Task: estimate the HISS result for a Si dangling bond (backed by one Ge, one O and one Si) with P in place of the Si near the interface of HfO2/SiO2 on Si0.75Ge0.25(001) strained to Si (0.6 Å inside Si0.75Ge0.25 from interface 1, the top Si0.75Ge0.25 (001) surface capped by SiO2) (remark: one site in one model; not checked against measurements).
Answer: passivation reaction energy (negative if exothermic) exchanging atoms with black P and Si (Fermi level at mid-gap of Si0.75Ge0.25) -0.28 eV